Q: What does r2SCAN+rVV10 give for Ga₂Mg₃Se₆ (R3, no. 146)?
A: The shear elastic modulus is 17 GPa and the Young's modulus is 44 GPa.

Q: What does r2SCAN meta-GGA give for B₂Mn₂Si (Cmmm, no. 65)?
A: The shear elastic modulus is 128 GPa and the Young's modulus is 309 GPa.

Q: What does r2SCAN meta-GGA give for K2SiN2 (Ibam)?
A: The shear elastic modulus is 21 GPa and the Young's modulus is 55 GPa.

Q: What does r2SCAN meta-GGA give for Cu2AlBSe4 (I-4)?
A: The shear elastic modulus is 40 GPa and the Young's modulus is 104 GPa.

Q: What does r2SCAN meta-GGA give for BiZrO4 (P-1)?
A: The shear elastic modulus is 43 GPa and the Young's modulus is 114 GPa.

Task: estimate the r2SCAN meta-GGA result for B₂S₆Sr₃ (C2/c, no. 15).
Answer: shear elastic modulus 22 GPa and Young's modulus 56 GPa

Q: What does r2SCAN+rVV10 give for β-indium monoselenide?
A: The shear elastic modulus is 15 GPa and the Young's modulus is 38 GPa.

Q: What does r2SCAN meta-GGA give for CuMg2InSe4 (I-42m)?
A: The shear elastic modulus is 20 GPa and the Young's modulus is 53 GPa.

Task: estimate the r2SCAN meta-GGA result for BBeTa (P-6m2, no. 187).
Answer: shear elastic modulus 239.6 GPa and Young's modulus 547 GPa

Task: estimate the r2SCAN meta-GGA result for filled skutterudite CeFe4P12 (Im-3).
Answer: shear elastic modulus 145 GPa and Young's modulus 339 GPa

Q: What does r2SCAN meta-GGA give for AsNi₂Y₅ (I4/mcm, no. 140)?
A: The shear elastic modulus is 24 GPa and the Young's modulus is 66 GPa.

Task: estimate the r2SCAN meta-GGA result for triclinic Al₁₁Mn₄.
Answer: shear elastic modulus 79 GPa and Young's modulus 184 GPa

Task: estimate the r2SCAN meta-GGA result for Ca₅N₆Si₂ (C2/m, no. 12).
Answer: shear elastic modulus 52 GPa and Young's modulus 133 GPa

Task: estimate the DFT (PBEsol) result for Mn2RhPb (I-4m2).
Answer: shear elastic modulus 47 GPa and Young's modulus 125 GPa

Q: What does DFT-LDA give for L10 HgTi?
A: The shear elastic modulus is 51 GPa and the Young's modulus is 136 GPa.

Q: What does r2SCAN meta-GGA give for CoLiMnO₄ (Imma, no. 74)?
A: The shear elastic modulus is 81 GPa and the Young's modulus is 208 GPa.